Er₂TeS in R3m, (01-12) face / r2SCAN meta-GGA / adsorption energy of whole H2 in r2SCAN: -0.30 eV
calcium zinc silicide (CaZnSi) in P-6m2, (0001) face / r2SCAN meta-GGA / adsorption energy of whole H2 in r2SCAN: -0.11 eV
zirconium germanide (ZrGe₂) in Cmcm, (010) face / r2SCAN meta-GGA / adsorption energy of whole H2 in r2SCAN: -0.09 eV
rutile TiO₂, (100) face / r2SCAN meta-GGA / adsorption energy of whole H2 in r2SCAN: -0.10 eV
Sr-Ga compound SrGa₂ in P6/mmm, (10-11) face / r2SCAN meta-GGA / adsorption energy of whole H2 in r2SCAN: -0.08 eV
MnTh₄O₄Se₅ in I4/mmm, (001) face / r2SCAN meta-GGA / adsorption energy of whole H2 in r2SCAN: -0.06 eV
ThS in Fm-3m, (100) surface / r2SCAN meta-GGA / adsorption energy of whole H2 in r2SCAN: -0.19 eV
AcIr2Zn4 in P42/mnm, (100) surface / r2SCAN meta-GGA / adsorption energy of whole H2 in r2SCAN: -0.10 eV